compound; space group; method; remark; ΔEf [eV atom⁻¹]
Ag2SrGeCl6; R3; MACE-MPA-0 (machine-learned potential); -; -1.26
ordered Hf0.5Zr0.5Ti4Mn; P-1; SCAN+rVV10; doubtful: it includes the strain energy of another functional's geometry; -0.05
Y3C2; R-3m; r2SCAN+rVV10; -; -0.48
ScAlRu2; Fm-3m; hybrid DFT (HSE06); doubtful: it includes the strain energy of another functional's geometry; -0.70
ScInAl2N4; R-3m; SOGGA; -; -1.07
ordered Cd0.25Zn0.75S0.25Se0.75; Cm; DFT (r2SCAN); -; -0.84
Hg3STe2; P6_3mc; PET-OMAD-S (machine-learned potential); -; -0.12
Zr3S2Se2Te2; P3m1; HSE06+D3(BJ); -; -1.48
CsRbK2BeAs2; R3m; PET-MAD-S 1.6 (machine-learned potential); -; -0.54
Cu2NiIn; P4/mmm; DFT (r2SCAN); -; -0.02
SrPd2P4; I4/mmm; rSCAN; doubtful: it includes the strain energy of another functional's geometry; -0.70
ordered Ba0.5Ca0.5CuZn; P-3m1; PET-MAD-S 1.6 (machine-learned potential); -; -0.16
Sr2ZnPbS4; P2/m; DFT (PBEsol); -; -1.26
SnPtS3Se; C2/m; BLYP; doubtful: it includes the strain energy of another functional's geometry; -0.28
ordered WSe1.5Te0.5; Imm2; vdW-DF-C09; doubtful: it includes the strain energy of another functional's geometry; -0.35
CsKO; R3m; MACE-MPA-0 (machine-learned potential); doubtful: it relaxed to a cell whose proportions differ from the given one's by over 8%; -1.06